Simulation summary

Within r²SCAN0, trigonal RbBeSiF₇ (P3m1, trigonal) is found to have a calculated direct band gap of 10.17 eV and a density ρ of 2.83 g/cm³.
Within HSE06, cubic Ba₂LaTaO₆ (Fm3̄m, cubic) is found to have a calculated direct band gap of 4.99 eV, a density ρ of 7.01 g/cm³ and an energy above the convex hull of competing phases of 25 meV/atom.
orthorhombic Cu₂Hg₂Se₂IBr (Pmma, orthorhombic) was studied in HSE06+D3, where its calculated direct band gap equals 1.88 eV, its density ρ equals 7.21 g/cm³ and its energy above the convex hull of competing phases equals 17 meV/atom.
NaBC2O6 (C2) was studied in HSE06, where its calculated direct band gap equals 8.12 eV, its density ρ equals 2.06 g/cm³ and its energy above the convex hull of competing phases equals -13 meV/atom.
Within HSE06, Cs3Sn2I3Cl4 (I4/mmm) is found to have a calculated direct band gap of 1.89 eV, a density ρ of 3.80 g/cm³ and an energy above the convex hull of competing phases of 10 meV/atom.
Within PBE, rutile FeF2 (P42/mnm) is found to have a calculated direct band gap of 0.42 eV.
PdTc(SO4)3 (R-3) was studied in r2SCAN, where its calculated direct band gap equals 2.01 eV.
LuScCl3 (C2/m) was studied in HSEsol, where its calculated direct band gap equals 1.51 eV, its density ρ equals 3.99 g/cm³ and its energy above the convex hull of competing phases equals -11 meV/atom.
NbTeBr3 (P2/c) was studied in HSE06, where its calculated direct band gap equals 1.66 eV.
rhombohedral KYSe₂ (R3̄m, rhombohedral) was studied in r²SCAN+rVV10, where its calculated direct band gap equals 3.10 eV.
Within r2SCAN, tetragonal Sr₂TiReO₆ (P4/nbm, tetragonal) is found to have a calculated direct band gap of 0.43 eV.
monoclinic K₄Sc₃SbS₈ (C2/m, monoclinic) was studied in HSE06, where its calculated direct band gap equals 2.42 eV.
monoclinic NaMnCl₄ (P2₁/c, monoclinic) was studied in r²SCAN+U+rVV10, where its calculated direct band gap equals 1.23 eV.
Within HSE06, tetragonal TlBi₂O₄I (P4/mmm, tetragonal) is found to have a calculated direct band gap of 2.69 eV.
monoclinic RuOsP₈ (P2₁, monoclinic) was studied in HSE06, where its calculated direct band gap equals 2.13 eV.
MnTeO3 (Pnma) was studied in r²SCAN+U+rVV10, where its calculated direct band gap equals 3.20 eV.
Within HSE06, monoclinic MgPdBr₆ (C2, monoclinic) is found to have a calculated direct band gap of 2.00 eV.
monoclinic K₂MoO₄ (C2/m, monoclinic) was studied in PBE, where its calculated direct band gap equals 4.43 eV.
Within HSE06, tetragonal NaAgI₂ (P4/mmm, tetragonal) is found to have a calculated direct band gap of 3.01 eV.
orthorhombic K₂NiPt₂S₄ (Fmmm, orthorhombic) was studied in HSE06, where its calculated direct band gap equals 1.96 eV.
orthorhombic Cs₂HgTa₂O₇ (Imm2, orthorhombic) was studied in HSE06, where its calculated direct band gap equals 2.88 eV.
LiYCdTe3 (R3m) was studied in HSE06, where its calculated direct band gap equals 2.27 eV.
Within HSE06, AgAl3As2Te2 (P-4m2) is found to have a calculated direct band gap of 1.67 eV.
Within r²SCAN+rVV10, rhombohedral Tl₃BiTe₃ (R3c, rhombohedral) is found to have a calculated direct band gap of 1.17 eV.